DFT results

AlB4N3P2 (R3m) was studied in r²SCANh, where its theoretical VBM–CBM gap equals 1.27 eV.